{"formula": "alpha-Al2O3", "case": "Na_Al, defect charge -2, conc. 1E20 cm-3, w/o free-carrier scattering, directional avg.", "xc": "r2SCAN + T-matrix and Boltzmann transport", "remark": "this method missed its lab check on dopants that give free carriers; the defect's scattering is probably a little low", "phonon thermal conductivity at room temperature with defect-induced force-constant changes but no mass difference [W/m·K]": 33.6}
{"formula": "the reactant complex of the gas-phase oxidative addition CoCp(CO) + NH3 → CoH(NH2)Cp(CO)", "case": "triplet", "xc": "ωB97X-D3(BJ)", "entropy difference ΔS vs. free reactants (298 K, 1 bar) [J/(mol K)]": -115.7, "sum of Hirshfeld charges on the atoms of the first reactant [e]": -0.22, "fragment spin population of reactant 1": 1.94}
{"formula": "the aqueous cleavage of the Si-C bond of Si(OH)3-C≡CH (a cluster model of a low-k film, as made or after a plasma) by water", "case": "3 further explicit waters, in pure water, associative path", "xc": "PBE0-D3(BJ)/SMD//B3LYP-D4", "remark": "this method missed its lab check; the change with temperature is unreliable", "log10(k_Eyring/s⁻¹) per bond at 80 °C in pure water": -3.8, "log10(k_Eyring/s⁻¹) per bond at 160 °C in pure water": -2.4}
{"formula": "(010)-oriented monoclinic HfO2 between two (001)-oriented TiN electrodes with O added at an areal density of 3.7 nm⁻²", "case": "O atom (bonded to 1 Ti at 1.92 Å and 3 Hf at 2.19 to 2.43 Å; bonded to the added Ti; 4.2 Å into the monoclinic HfO2(010) from the electrode's outer plane) at Ti on Hf's site (3.2 Å into the monoclinic HfO2(010) from the electrode's outer plane) in a stack", "xc": "LAK ΔSCF on r2SCAN geometries", "remark": "atoms' shifts narrowly missed their lab check; one small model of the interface; the shift's zero is unsure by a few tenths of an eV", "binding-energy shift of the O 1s photoelectron line from its mean position in defect-free m-HfO2(010) at 3–5.5 Å from the metal [eV]": 0.31}